LaCl3 (10-10) surface, reaction La(SCH3)* + Cl* + CH3SH(g) → La(SCH3)2* + HCl(g) at a top La atom (originally bonded to 8 Cl), 1.96 nm² surface cell by ωB97M-V//r2SCAN+rVV10 (remark: not checked against measurements) → ligand-uptake reaction energy 0.47 eV
fluorinated monoclinic ZrO2(-111), with 18.0 F per nm², reaction Zr(CF3COO)* + F* + CF3COOH(g) → Zr(CF3COO)2* + HF(g) at a top Zr atom (originally bonded to 6 F; already out on the surface, 6.4 Å from its lattice site), in a rebuilt form of the surface, 1.33 nm² cell by ωB97M-V//r2SCAN+rVV10 (remark: not checked against measurements; a state may be metastable; the surface has many rebuilt forms, and lower ones may exist; the surface is metastable, as it has a lower form) → ligand-uptake reaction energy -0.45 eV
β-ZrF4(100) with one extra ZrF4 unit, reaction Zr(HCOO)3* + F* + HCOOH(g) → Zr(HCOO)4* + HF(g) at the added Zr atom (originally bonded to 6 F), 1.54 nm² surface cell by r2SCAN+rVV10 (remark: not checked against measurements) → ligand-uptake reaction energy 0.12 eV
five-coordinate site of GaF3(01-12), reaction Ga(C2H5)2* + F* + C2H6(g) → Ga(C2H5)3* + HF(g) at a top Ga atom (originally bonded to 5 F), 2.01 nm² surface cell by ωB97M-V//r2SCAN+rVV10 (remark: not checked against measurements; a state may be metastable) → ligand-uptake reaction energy 1.79 eV
fluorinated α-Al2O3(0001) with 10.2×10¹⁴ F/cm², reaction Al* + DME(g) → Al(DME)* (DME = 1,2-dimethoxyethane) at a top Al atom (originally bonded to 3 F and 3 O), 1.37 nm² cell of a rebuilt version of the surface by ωB97M-V//r2SCAN+rVV10 (remark: not checked against measurements; a state may be metastable; the surface has many rebuilt forms, and lower ones may exist) → ligand-uptake reaction energy -2.55 eV
α-AlF3(01-12), 5c site, reaction Al* + PEt3(g) → Al(PEt3)* at a top Al atom (originally bonded to 5 F), 1.92 nm² surface cell by RPBE//r2SCAN+rVV10 (remark: not checked against measurements) → ligand-uptake reaction energy -0.54 eV
InF3(01-12), reaction In(tfac)2* + F* + Htfac(g) → In(tfac)3* + HF(g) (tfac = trifluoroacetylacetonate) at a top In atom (originally bonded to 6 F), 1.17 nm² cell by r2SCAN+rVV10 (remark: not checked against measurements; a state may be metastable; crowded by its periodic images) → ligand-uptake reaction energy 0.90 eV
ZrF4 in the amorphous phase, reaction Zr* + F* + SiI4(g) → ZrI* + SiFI3(g) at a top Zr atom (originally bonded to 6 F), 1.39 nm² surface cell by r2SCAN+rVV10 (remark: not checked against measurements; one site of one small amorphous model) → ligand-uptake reaction energy -0.20 eV
NiF2 (110) surface, reaction Ni(PMe3)* + PMe3(g) → Ni(PMe3)2* at a top Ni atom (originally bonded to 5 F), 1.20 nm² surface cell by rev-vdW-DF2//r2SCAN+rVV10 (remark: not checked against measurements; its electronic state is in doubt) → ligand-uptake reaction energy -0.62 eV
SrF2 (111) surface, reaction Sr(OCH3)* + F* + Si(CH3)3(OCH3)(g) → Sr(OCH3)2* + SiF(CH3)3(g) at a top Sr atom (originally bonded to 7 F), 1.29 nm² surface cell by RPBE//r2SCAN+rVV10 (remark: not checked against measurements) → ligand-uptake reaction energy 0.47 eV
fluorinated rutile SnO2(110) surface with F coverage of 9.3 nm⁻², reaction Sn(C2H5)2* + F* + Zn(C2H5)2(g) → Sn(C2H5)3* + ZnF(C2H5)(g) at a top Sn atom (originally bonded to 5 O and 1 F), 1.29 nm² surface cell by HSE06-D3(BJ)//r2SCAN+rVV10 (remark: not checked against measurements; a state may be metastable; sensitive to the slab's thickness) → ligand-uptake reaction energy 0.28 eV
five-coordinate site of ScF3(100), reaction Sc(THF)* + THF(g) → Sc(THF)2* at a top Sc atom (originally bonded to 5 F), 1.62 nm² surface cell by r2SCAN+rVV10 (remark: not checked against measurements; a state may be metastable; includes a rearrangement of the surface) → ligand-uptake reaction energy -0.13 eV
CoF2 (110) surface, reaction Co* + F* + SiCl4(g) → CoCl* + SiFCl3(g) at a top Co atom (originally bonded to 5 F), 1.25 nm² surface cell by rev-vdW-DF2//r2SCAN+rVV10 (remark: not checked against measurements; its electronic state is in doubt) → ligand-uptake reaction energy -0.96 eV
MnCl2 (10-14) surface, reaction MnBr* + Cl* + HBr(g) → MnBr2* + HCl(g) at a top Mn atom (originally bonded to 5 Cl), 1.58 nm² surface cell by RPBE//r2SCAN+rVV10 (remark: not checked against measurements) → ligand-uptake reaction energy -0.05 eV
CuCl2 (001) surface, reaction Cu(PEt3)* + PEt3(g) → Cu(PEt3)2* at a top Cu atom (originally bonded to 4 Cl), 1.67 nm² surface cell by HSE06-D3(BJ)//r2SCAN+rVV10 (remark: not checked against measurements; a lower magnetic state may exist; a state may be metastable; a structure isn't fully relaxed; another spin state is close in energy; includes a change of distant moments; its electronic state is in doubt) → ligand-uptake reaction energy -0.96 eV
HfOF2 in the amorphous phase, reaction Hf(acac)* + F* + Sn(acac)2(g) → Hf(acac)2* + SnF(acac)(g) at a top Hf atom (originally bonded to 6 F), 1.39 nm² surface cell by rev-vdW-DF2//r2SCAN+rVV10 (remark: not checked against measurements; a state may be metastable; one site of one small amorphous model) → ligand-uptake reaction energy -0.40 eV